According to r²SCAN+rVV10 on rev-vdW-DF2 geometries, an ordered monolayer of the phosphonic acid C12H24F3O3P (R-PO(OH)2 → RPO3H* + H*, R = 12,12,12-trifluorododecyl, H* on a surface anion) on unmodified GaN (10-10) surface (coverage 2.43 molecules nm⁻², 2 per surface cell) (remark: not checked against measurements; protons moved, so the layer isn't quite the equation's product) has a reaction energy per molecule (from the uncoated surface and the gas, negative if favourable) of -6.40 eV.
At the rev-vdW-DF2 level, an ordered monolayer of the carboxylic acid C7H6O2 (R-COOH → RCOO* + H*, R = phenyl, H* on a surface anion) on bare MgO(100) (3.25 molecules per nm², 2 per cell) (remark: not checked against measurements) shows a reaction energy per molecule (from the uncoated surface and the gas, negative if favourable) of -1.68 eV and a reaction energy per area (from the uncoated surface and the gas, negative if favourable) of -5.5 eV/nm².
According to optB88-vdW on rev-vdW-DF2 geometries, an ordered monolayer of the thiol C6H5F9S (R-SH → RS* + H*, R = 1H,1H,2H,2H-perfluorohexyl, H* on a surface anion) on TiO2 (anatase, (101) surface, no adsorbates) (coverage 2.07 molecules nm⁻², 2 per surface cell) (remark: not checked against measurements; protons moved, so the layer isn't quite the equation's product) has a reaction energy per molecule (from the uncoated surface and the gas, negative if favourable) of -1.60 eV.
According to optB88-vdW on rev-vdW-DF2 geometries, an ordered monolayer of the phosphonic acid C11H25O4P (R-PO(OH)2 → RPO3H* + ½ H2, R = 11-hydroxyundecyl) on unmodified RuAl (110) surface (coverage 3.19 molecules nm⁻², 2 per surface cell) (remark: not checked against measurements; r2SCAN+rVV10's magnetism here may be an artefact) has a reaction energy per molecule (from the uncoated surface and the gas, negative if favourable) of -3.41 eV.